Zr3RuRh2 (P-3m1), zirconium-site scandium (Sc_Zr) (next to 5 Rh and 3 Ru), 1 out of 18 | PBEsol | near-Fermi-level density of states (DOS, window half-width ≈ 0.4 eV) 0.822 states/eV per atom